Simulation summary

| Formula | Symmetry | Method | Remark | Result |
|---|---|---|---|---|
| orthorhombic yttrium indium phosphide (Y<sub>3</sub>InP) | Pnma | r2SCAN+rVV10 | - | number of electrons in occupied 3p states per P atom 3.9; occupied P 3p band centre relative to E<sub>F</sub> -3.16 eV |
| hexagonal potassium strontium gallium antimonide (K<sub>3</sub>Sr<sub>3</sub>GaSb<sub>4</sub>) | P6<sub>3</sub>mc | r2SCAN+rVV10 | - | ΔE<sub>f</sub> -0.9 eV/atom |
| trigonal rubidium thallium tungsten chloride (RbTlWCl<sub>6</sub>) | P-31c | r2SCAN+U+rVV10 shifted to the HSE06 gap | - | n<sub>⊥c</sub> (λ = 589 nm) 2.04; n (E ∥ c, λ = 589 nm) 2.02 |
| monoclinic CuPdP<sub>2</sub>O<sub>7</sub> | C2/c | r2SCAN+U | - | mean atoms-in-molecules (AIM) charge on Cu 1.35 e; mean atoms-in-molecules (AIM) charge on Pd 1.04 e; mean atoms-in-molecules (AIM) charge on P 3.87 e; mean atoms-in-molecules (AIM) charge on O -1.45 e |
| trigonal lanthanum aluminum uranium oxide (LaAlUO<sub>6</sub>) | P-31c | r²SCAN | - | calculated smallest valence-to-conduction band separation at the same k-point 2.16 eV; calculated band gap in the presence of spin-orbit coupling 1.92 eV |
| orthorhombic HfIr<sub>6</sub>Al<sub>5</sub> intermetallic | Immm | r²SCAN | - | shortest Ir–Al bond length 2.59 angstrom; shortest Hf–Ir bond length 2.70 angstrom |
| monoclinic silver nickel cobalt fluoride (AgNiCoF<sub>6</sub>) | C2/c | r2SCAN+U | - | mean atoms-in-molecules (AIM) charge on Ag 0.92 e; mean atoms-in-molecules (AIM) charge on Ni 1.49 e; mean atoms-in-molecules (AIM) charge on Co 1.93 e; mean atoms-in-molecules (AIM) charge on F -0.72 e |
| rhombohedral potassium calcium manganese iodide (K<sub>2</sub>CaMnI<sub>6</sub>) | R-3 | r2SCAN+U+rVV10 | - | hole effective mass in the ab plane 4.5 m0; hole effective mass along the c axis 1.4 m0 |
| cubic Cr<sub>3</sub>Ga intermetallic | Fm-3m | r²SCAN | - | real part of the dielectric function at 633 nm 8.4; imaginary part of the relative permittivity at 633 nm 16 |
| RbCrMo2O8 | P-3m1 | r2SCAN+U | - | largest sphere-integrated spin magnetic moment 2.37 μB |
| orthorhombic BaYNi<sub>10</sub> intermetallic | Pmmm | r²SCAN | - | ω<sub>p</sub> 3.57 eV; rms electron group velocity at E<sub>F</sub> 2.99 ×10⁵ m/s; figure of merit ρ<sub>0λ</sub> 13.8 ×10⁻¹⁶ Ω m²; minimum plasma energy ħω_p 3.35 eV; ω<sub>p</sub>,max 3.89 eV; ρ × λ (best axis) 11.4 ×10⁻¹⁶ Ω m² |
| monoclinic CaNF | C2/m | r²SCAN | - | C46 -12.4 GPa |
| tetragonal CoRh<sub>6</sub>Ir intermetallic | P4/mmm | r²SCAN | - | volume scaling exponent of the magnetic moment 0.88; hydrostatic bulk modulus 272 GPa |
| tetragonal V<sub>2</sub>Mn<sub>3</sub>Al intermetallic | P4/mmm | r²SCAN | - | magnetization M 0.7 μB per atom |
| monoclinic samarium terbium bromide (SmTbBr<sub>3</sub>) | C2/m | HSE06 | 4f levels left out | calculated smallest valence-to-conduction band separation at the same k-point 1.22 eV |
| Sr3Hg2Sb4 | C2/m | r2SCAN+rVV10 | - | cell volume per atom 31 Å3/atom |